Calculated properties

r2SCAN+rVV10 run on substrate-free HfO2 film 8 cation layers thick, cut parallel to the (-101) plane of the monoclinic P21/c crystal, relaxed in-plane lattice parameters, as-cut surface areas, clean surfaces (remark: not checked against measurements; the k-mesh can miss a band edge) finished: ionization energy averaged over both surfaces = 7.16 eV, E_ea averaged over the two sides = 2.51 eV, theoretical energy band gap (counting any surface states) = 4.65 eV
r2SCAN+rVV10 run on a free-standing (110) film of 6 cation layers cut from tetragonal (P42/nmc) Hf0.5Zr0.5O2, indexed on a 3.6 × 3.6 × 5.2 Å cell, Hf and Zr in alternate planes, with 2 NH3 taken up on each face per 26 Å² cell (remark: the same calculation in HSE06 missed its lab check; it may have no barrier to the lower form; sensitive to the arrangement of H; only metastable; the k-mesh can miss a band edge) finished: mean bulk-based ionization potential (IP) of the top and bottom surfaces = 5.58 eV
HSE06 on r2SCAN+rVV10 geometries run on free-standing (010) slab of polar orthorhombic (Pca21) ZrO2 with 6 cation layers, clean (1×2) slab, [001] polar axis (remark: this method missed its lab check; the k-mesh can miss a band edge) finished: ionization energy from the bulk VBM at the surface with the higher vacuum level = 9.15 eV, ionization energy (IE) from the bulk VBM to the lower of the two faces' vacuum levels = 8.40 eV